First-principles data

At the MACE-MPA-0 (machine-learned potential) level, ordered Nb0.75Ta0.25N [#221] shows a formation energy of -0.92 eV/atom.